Simulation summary

Compound & Case & Method & Remark & Average bond length for the stretching mode [Å] \\
\hline
(101) surface of α-cristobalite SiO$_2$ with 4.9 Q³ silanols/nm² & band of the C-C stretch of CH3 bonded to C (one mode per cell) at the reacting site after the step O-SiMe3* + AlMe2(OiPr) → O-AlMe(OiPr)* + SiMe4 (earlier: SiMe3(NMe2) binds at O-H and loses NMe2 as HNMe2), 1.6 nm² cell & rev-vdW-DF2 & the product may have lower forms & 1.524 \\